Crystal, System, Method, Remark, Diagonal component of the surface stress tensor along the 5.44 Å cell edge (tension positive) [N/m], "Transverse surface stress (90° to the 5.44 Å cell axis, tensile > 0) [N/m]", Unsigned shear surface stress along the cell's 5.44 Å side [N/m]
5-cation-layer brookite TiO₂(001) slab in vacuum, "indices based on a 9.2 × 5.4 × 5.1 Å unit cell, bare surfaces", r2SCAN+rVV10, not checked against measurements, -0.93, -1.35, 0.01